Simulation summary

According to DFT-r2SCAN, Ti6VAl3 in P21/m has a Bader partial charge averaged over Ti sites of 0.63 e, a Bader partial charge averaged over V sites of -0.68 e and a Bader partial charge averaged over Al sites of -1.04 e. At the r²SCAN+rVV10 level, NaPr4N2I7 in Pna21 (remark: 4f levels left out) shows a calculated band gap of 2.98 eV. According to DFT-r2SCAN, SrLiGe$_{2}$ in Pnma has a cell volume per atom of 23.1 A^3/atom. At the r²SCAN+rVV10 level, Ag3SbSe2S2 in C2 shows an occupied Se 4p band center relative to the valence band maximum of -2.78 eV, an occupation n_3p per S atom of 4.7 and an occupied S 3p band center relative to the valence band maximum of -3.24 eV. At the r²SCAN+rVV10 level, C$_{16}$H$_{24}$Br$_{4}$N$_{2}$Zn in P1 shows an electric field gradient (EFG) V$_{zz}$ at zinc nuclei of 1.94 ×10²¹ V/m², an electric field gradient asymmetry η at the zinc nucleus of 0.35, an unsigned quadrupole coupling constant (QCC) of Zn of 5.72 MHz and a maximum zinc nuclear quadrupole resonance (NQR) frequency of 1.68 MHz. According to DFT-r2SCAN, GaNi$_{6}$Mn in P4/mmm has a G of 92.0 GPa, a modulus of elasticity in tension of 238 GPa, a ν of 0.29, a density ρ of 8.90 g cm⁻³, a bulk modulus of 193 GPa and a universal anisotropy index A^U of 1.2. At the r²SCAN+rVV10 level, Zn$_{2}$Ba$_{3}$Sb$_{4}$ in C2/m shows an E$_{form}$ of -0.84 eV/atom. At the DFT-r2SCAN level, NpScBiO$_{6}$ in P$\bar{3}$1c shows an electron DOS mass m$_{de}$ of 1.3 m₀, a N$_{C}$ (300 K) of 3.7e+19 cm^-3, an E(next same-spin CB) − E(lowest CB) of 0.14 eV, an energy separation to the opposite-spin conduction band minimum of 0.14 eV, an effective mass of holes of 25 m₀ and a density-of-states mass m$_{d}$* for holes of 7.6 m₀. At the r²SCAN+U level, NiZnTe$_{3}$O$_{8}$ in C2 shows a hole effective mass along [010] of 3.8 m₀ and a valence-band hole effective mass at an angle of 20° to the reciprocal axis a* of 41 m₀. According to DFT-r2SCAN, Al$_{8}$Ir$_{4}$Sc$_{3}$ in Fm$\bar{3}$m has an average Bader volume of Sc of 10.7 Å3, an average Bader volume of Ir of 36.6 Å3 and an average Bader volume of Al of 7.1 Å3. According to DFT-r2SCAN, TiTl$_{2}$Ge$_{3}$O$_{9}$ in P6$_{3}$/m has a Bader partial charge averaged over Tl sites of 0.83 e, a Bader partial charge averaged over Ti sites of 2.44 e, a Bader partial charge averaged over Ge sites of 2.48 e and a Bader partial charge averaged over O sites of -1.28 e. At the DFT-r2SCAN level, Na2TbMoO4(PO4) in Ibca shows a cell volume per atom of 14.4 A^3/atom. According to r²SCAN shifted to the HSE06 gap, Li$_{7}$N$_{2}$Br in Cmmm has a direct absorption onset at α = 1 μm⁻¹ of 3.11 eV, a calculated absorption onset energy minus bandgap of 0.45 eV, a direct absorption onset at α = 10 μm⁻¹ of 3.60 eV, an absorption coefficient at 589 nm from direct transitions of 0.00 per μm and an ideal solar cell efficiency for a 0.5 μm thick absorber with direct absorption only of 3.0 %. According to DFT-r2SCAN, Fe6Ni5Pt in Cmmm has an E$_{form}$ of -0.14 eV/atom. According to DFT-r2SCAN, NiLa$_{2}$Si in R3m has a reflectivity for light of wavelength 450 nm of 49 %, a reflectivity for light of wavelength 550 nm of 47 %, a reflectivity for light of wavelength 633 nm of 47 % and a reflectivity for light of wavelength 650 nm of 47 %. At the r²SCAN+rVV10 level, Ba2Zn2Bi3 in Cmcm shows a G of 16.4 GPa, a modulus of elasticity in tension of 42.8 GPa, a ν of 0.31, a density ρ of 7.83 g cm⁻³, a bulk modulus of 36.6 GPa and a universal anisotropy index A^U of 0.85.